DFT results

compound  symmetry  case  method  remark  pair interaction energy (negative = attractive) [eV]
Ag<sub>4</sub>Cu<sub>4</sub>PO<sub>5</sub>  P2/c  mid pair  HSE06 hybrid DFT  doubtful: it includes the strain energy of another functional's geometry  -4.240
Cd5HgSbSe5  R3  middle pair  r²SCAN+D3(BJ)-ATM  doubtful: the reference from which the result counts may be unsound  -0.292